{"formula": "LaAgOTe", "sg": "P4/nmm", "xc": "r2SCAN+rVV10", "formation energy [eV/atom]": -2.1}
{"formula": "TiTaC2", "sg": "R-3m", "xc": "r2SCAN+rVV10", "formation energy [eV/atom]": -0.9}
{"formula": "Rb2NaAu2", "sg": "C2/c", "xc": "r2SCAN", "formation energy [eV/atom]": -0.3}
{"formula": "Ra3Ir2O9", "sg": "R-3c", "xc": "r2SCAN", "formation energy [eV/atom]": -1.9}
{"formula": "Nb5Mo", "sg": "C2/m", "xc": "r2SCAN+rVV10", "formation energy [eV/atom]": 0.0}
{"formula": "GdNiZn", "sg": "Pnma", "xc": "r2SCAN", "formation energy [eV/atom]": -0.4}
{"formula": "Cu4P3Se4", "sg": "P-1", "xc": "r2SCAN", "formation energy [eV/atom]": -0.2}
{"formula": "Ba4SrSn5O15", "sg": "P4/mmm", "xc": "r2SCAN", "formation energy [eV/atom]": -2.5}
{"formula": "CaZnPb", "sg": "P6_3/mmc", "xc": "r2SCAN", "formation energy [eV/atom]": -0.4}
{"formula": "AgAl3As2Se2", "sg": "P-4m2", "xc": "r2SCAN", "formation energy [eV/atom]": -0.7}
{"formula": "Ta3O2", "sg": "Aem2", "xc": "HSE06", "formation energy [eV/atom]": -1.6}
{"formula": "AgMn4O8", "sg": "I4/m", "xc": "HSE06", "formation energy [eV/atom]": -1.5}
{"formula": "Ti5Rh6Ge", "sg": "P2/m", "xc": "revTPSS", "formation energy [eV/atom]": -0.8}
{"formula": "Hf2S", "sg": "P6_3/mmc", "xc": "r2SCAN", "formation energy [eV/atom]": -1.2}
{"formula": "WMo2O6", "sg": "P4_2/mnm", "xc": "r2SCAN+U", "formation energy [eV/atom]": -2.1}
{"formula": "Ca3Al2O6", "sg": "R-3m", "xc": "r2SCAN", "formation energy [eV/atom]": -3.2, "measured": "Ca3Al2O6 (Pa-3): formation enthalpy -3561 kJ/mol (298 K)"}
{"formula": "SrGe(BO3)2", "sg": "R-3", "xc": "r2SCAN", "formation energy [eV/atom]": -2.6}
{"formula": "Sc2Mg2C", "sg": "P-3m1", "xc": "r2SCAN", "formation energy [eV/atom]": -0.4}
{"formula": "Ta4CN3", "sg": "Pm-3m", "xc": "r2SCAN", "formation energy [eV/atom]": -0.9}
{"formula": "Y2Ir3Si5", "sg": "Ibam", "xc": "r2SCAN", "formation energy [eV/atom]": -1.0}
{"formula": "Be7ZnSn8Sb16", "sg": "I-4", "xc": "r2SCAN", "formation energy [eV/atom]": 0.0}
{"formula": "L21 Ru2TiSi", "xc": "r2SCAN", "formation energy [eV/atom]": -1.0}
{"formula": "GdCuSb2", "sg": "P4/nmm", "xc": "r2SCAN", "formation energy [eV/atom]": -0.7}
{"formula": "PrPdCd", "sg": "P-62m", "xc": "r2SCAN", "formation energy [eV/atom]": -0.7}
{"formula": "KCuSn3", "sg": "I4mm", "xc": "r2SCAN", "formation energy [eV/atom]": -0.1}
{"formula": "Be15FeO16", "sg": "Cm", "xc": "r2SCAN", "formation energy [eV/atom]": -2.8}
{"formula": "Al35SnAs36", "sg": "P-3m1", "xc": "r2SCAN", "formation energy [eV/atom]": -0.3}
{"formula": "LiYSiO4", "sg": "Pnma", "xc": "r2SCAN", "formation energy [eV/atom]": -3.3}
{"formula": "NaAg7(P2O7)4", "sg": "C2", "xc": "r2SCAN", "formation energy [eV/atom]": -1.6}
{"formula": "Sr2CuO2Cl", "sg": "R-3m", "xc": "r2SCAN+rVV10", "formation energy [eV/atom]": -2.4}
{"formula": "ScV3O9", "sg": "C2/c", "xc": "r2SCAN+rVV10", "formation energy [eV/atom]": -2.8}
{"formula": "YMn6Sn6", "sg": "P6/mmm", "xc": "r2SCAN", "formation energy [eV/atom]": -0.2}